First-principles data

With LAK on r2SCAN geometries, we obtain for an O atom (bonded to 1 In and 2 Ga; 2.59 Å from the defect) at interstitial H (charge +1; as a hydroxyl; nearest metals In at 2.7 Å, In at 2.7 Å, In at 2.8 Å, In at 3.2 Å and Ga at 3.4 Å) in amorphous 2:1:1 indium-gallium-zinc oxide (remark: such values missed their lab check; a learned potential made the glass) a C_Q (e²qQ/h) of ¹⁷O of 4.70 MHz.

With scalar-relativistic r2SCAN, we obtain for an isolated pair of neutral Ga and Ta atoms (lowest electronic state found, spin-unrestricted) a net number of unpaired spins at a separation of 0.8 Å of 2, a net number of unpaired spins at a separation of 0.9 Å of 2, a net number of unpaired spins at a separation of 1 Å of 2, a net number of unpaired spins at a separation of 1.1 Å of 2, a net number of unpaired spins at a separation of 1.2 Å of 2 and a net number of unpaired spins at a separation of 1.3 Å of 2.